Simulation summary

Within LAK + Boltzmann transport with a constant relaxation time, In$_2$Pd$_8$Se in P4/mmm (DFT-r2SCAN optimised crystal structure) (remark: the same calculation in r2SCAN missed its lab check on Hall coefficients for a constant mean free path) is found to have an ordinary weak-field Hall coefficient at 295 K (negative if electron-like) (field along a) of 0.193 ×10⁻¹⁰ m³/C, an ordinary weak-field Hall coefficient at 295 K (negative if electron-like) (field along c) of 1.22 ×10⁻¹⁰ m³/C and an ordinary weak-field Hall coefficient at 295 K (negative if electron-like) (averaged over directions) of 0.535 ×10⁻¹⁰ m³/C.
Ir$_2$LaB$_2$C in I4/mmm (DFT-r2SCAN optimised crystal structure) was studied in r2SCAN + Boltzmann transport with a constant relaxation time (remark: this method missed its lab check on Hall coefficients for a constant mean free path), where its ordinary weak-field Hall coefficient at 295 K (negative if electron-like) (field along a) equals 3.31 ×10⁻¹⁰ m³/C, its ordinary weak-field Hall coefficient at 295 K (negative if electron-like) (field along c) equals 0.980 ×10⁻¹⁰ m³/C and its ordinary weak-field Hall coefficient at 295 K (negative if electron-like) (averaged over directions) equals 2.54 ×10⁻¹⁰ m³/C.